Within MS-PBEl, a neutral Sn vacancy (next to 12 Cu and 4 Sn) in ScCu8Sn3 [P3m1] (36-atom cell, from the pure elements) (remark: doubtful: it includes the strain energy of another functional's geometry) is found to have an energy of formation of 0.1 eV.